First-principles data

[r2SCAN+rVV10] θ-TaN(0001), with a full layer of NH in the places of the next N, surface Ta atom (bonded to 6 N; 4.1 Å below the surface's top heavy atom; one of 12 alike) (remark: an idealized termination): d_min(Ta–N) = 2.20 angstrom, largest bonded Ta–N distance = 2.23 angstrom